AlF4Tl (space group #123), +3% [001] uniaxial strain, lateral dimensions fixed; DFT (PBEsol); mean nearest-neighbour (NN) spacing 2.000 Å; shortest bond length from Al to its first coordination sphere 1.799 Å; longest Al–neighbour distance in the first coordination sphere 1.823 Å